{"compound": "Zn2MnLa", "space_group": "#123", "system": "in the unit cell of LaMnAu2", "method": "PBEsol", "net magnetic moment [μB/atom]": 0.84}
{"compound": "L12 FePd3", "space_group": "#221", "method": "SCAN", "net magnetic moment [μB/atom]": 1.11, "measured": "saturation moment per atom 1.1 μB (Cu3Au type, polycrystal, atomically ordered, extrapolated to 0 K, magnetisation)"}
{"compound": "FeVRbF7", "space_group": "#63", "method": "r2SCAN", "net magnetic moment [μB/atom]": 0.57}
{"compound": "MnFe2Ni9", "space_group": "P4/mmm", "system": "+3% biaxial strain in the (110) plane, other dimensions held", "method": "revPBE", "net magnetic moment [μB/atom]": 1.23}
{"compound": "TiVO4", "system": "sheet, -0.8% biaxial strain in its plane", "method": "LDA+U", "net magnetic moment [μB/atom]": 0.17}
{"compound": "FeLi2O3", "space_group": "#36", "method": "PBE", "net magnetic moment [μB/atom]": 0.00}
{"compound": "VHfO4", "space_group": "#65", "method": "WC", "net magnetic moment [μB/atom]": 0.17}
{"compound": "vanadium oxymonochloride", "space_group": "#59", "system": "-2.4% biaxial (001) strain at constant perpendicular cell length", "method": "rev-vdW-DF2", "net magnetic moment [μB/atom]": 0.67}
{"compound": "TiVS3Se", "space_group": "P3m1", "method": "LDA", "net magnetic moment [μB/atom]": 0.00}
{"compound": "NbFe2Al", "space_group": "Fm-3m", "system": "on the lattice of VFe2Al", "method": "PBEsol", "net magnetic moment [μB/atom]": 0.00}
{"compound": "Co6Pd", "space_group": "C2/m", "system": "-3% biaxial strain in the (100) plane", "method": "PBE", "net magnetic moment [μB/atom]": 1.45}
{"compound": "AgTi2", "space_group": "#194", "system": "in the unit cell of Ti2Ga", "method": "PW91", "net magnetic moment [μB/atom]": 0.51}